crystal & system & method & remark & Zn 2p3/2 binding energy (referenced to the vacuum level of the adsorbate-free surface, calibrated to one measured line) [eV] \\
\hline
hydroxylated wz-ZnO(0001) (5.6 μ-OH nm⁻²) & surface Zn atom (bonded to 3 O, and to O of the adsorbate; 1.4 Å below the adsorbate-free surface's top heavy atom) beside the adsorbed product of the step O-SnMe(NMe2)2* + H2O → O-SnMe(NMe2)(OH)* + HNMe2 (earlier: SnMe(NMe2)3 binds at O-H and loses NMe2 as HNMe2), coverage 0.92 per nm² & PBEsol ΔSCF on r2SCAN+rVV10 geometries & its lab check passed, but had no case like this; the slab has an unscreened polarization field; the slab's own field lowers the top's lines by roughly 0.2 eV against the substrate's; its calibration, in a metal, may not carry over; the product may have lower forms & 1024.14 \\